{"formula": "reaction Ru(Me-amd)2(CO)2* → Ru(Me-amd)(CO)2* + Me-amd* on Al-terminated RuAl(100) precovered with 1.9 CH3CH(CH2)CH3 per nm²", "case": "1.61 nm² cell, Me-amd: N,N'-dimethylacetamidinate", "xc": "rev-vdW-DF2", "remark": "the barrier may be far too high, as the path may not begin at the reactant's lowest pose; DFT didn't follow the whole path", "Ru-N distance in the transition state (breaking bond) [Å]": 2.46, "magnitude of the transition state's imaginary frequency (rigid slab) [cm-1]": 56, "net Bader charge on the adsorbate in the transition state [e]": -1.83, "zero-point correction to the forward barrier [eV]": 0.03}
{"formula": "beta-gallium oxide", "sg": "C2/m", "case": "complex formed by a titanium dopant on a gallium site and a lithium dopant on a gallium site, charge -1, on the Ga site with 6 O at 1.94 to 2.07 Å, atom: Li with 6 O at 1.96 to 2.33 Å, part of the defect", "xc": "HSE06 ΔSCF on r2SCAN geometries", "remark": "such values missed their lab check, which had only other elements", "core-level Li 1s binding-energy shift (relative to Li on Ga's site at charge -2) [eV]": 0.64}
{"formula": "amorphous GaZnO_x (Ga/Zn = 1/2)", "case": "O atom (bonded to 3 Zn at 1.88 to 1.93 Å), defect-free, melt-quenched sample 4", "xc": "HSE06 on r2SCAN geometries", "remark": "such values missed their lab check; a learned potential made the glass", "quadrupole coupling C_Q of ¹⁷O [MHz]": 5.32}
{"formula": "HCl-assisted H2O2 oxidation of the Si-Si bond of the Si model cluster SiH(SiH3)(OH)-SiH3 in aqueous solution", "case": "3 more explicit waters, c(etchant) = 1 mol/L, etchant preassembled, oxidation in multiple steps", "xc": "r2SCAN-D4/SMD//B3LYP-D4", "remark": "this method missed its lab check", "Gibbs energy barrier at 25 °C (largest rise from the reactants or any minimum reached first) [kJ/mol]": 74.3, "log10 of the Eyring rate per bond in s⁻¹ (25 °C, 1 mol/L of preassociated etchant)": -0.2}
{"formula": "gas-phase reaction Zn(C2H5)2 → Zn(CH3CH) + C2H6", "xc": "RPBE//PBE0-D3(BJ)", "remark": "not checked against measurements", "reaction enthalpy at 298 K [kJ/mol]": 214.7}
{"formula": "bixbyite yttrium oxide", "case": "complex formed by a zirconium dopant on an yttrium site and a silicon dopant on an yttrium site, charge +1, spin 1/2, on the Y site with 6 O at a mean 2.28 Å and the Y site with 6 O at a mean 2.28 Å, about C1 symmetry, nucleus: O with 1 Zr at 2.19 Å and 3 Y at 2.25 to 2.34 Å, 2.19 Å from the atom with the most spin", "xc": "r2SCAN on HSE06 geometries", "remark": "this charge is never the stable one; in a test radical the isotropic part was over 25% off the all-electron value", "isotropic ¹⁷O hyperfine coupling a [MHz]": -10.5, "axial ¹⁷O hyperfine coupling b (A∥ = a + 2b) [MHz]": -2.80}
{"formula": "CO loss from adsorbed Ir(hfac)(CO)2, Ir(hfac)(CO)2* → Ir(hfac)(CO)* + CO*, on Ir(211) at an Al precoverage of 4.4 nm⁻²", "case": "1.82 nm² cell, hfac: hexafluoroacetylacetonate", "xc": "harmonic transition-state theory on r2SCAN+rVV10//rev-vdW-DF2", "remark": "the same calculation in rev-vdW-DF2 missed its lab check on clean surfaces' barriers; it may split as it lands; may be too fast, as any rise to the separated fragments isn't counted", "log10 of the forward rate constant in s⁻¹ (200 °C)": 9.7, "log10 of the forward rate constant in s⁻¹ (300 °C)": 10.3, "log10 of the forward rate constant in s⁻¹ (400 °C)": 10.8}
{"formula": "SiH2I2 adsorbed on Si-terminated IrSi(011) (axes b < a < c) precovered with 4.4 PF3 per nm²", "case": "1.57 nm² cell", "xc": "optB88-vdW//rev-vdW-DF2", "remark": "the same calculation in rev-vdW-DF2 missed its lab check on clean surfaces; an adsorbed state may be short-lived; it may split as it lands; it binds differently on the clean surface", "change in adsorption energy from the clean surface (positive if weaker) [eV]": 0.26}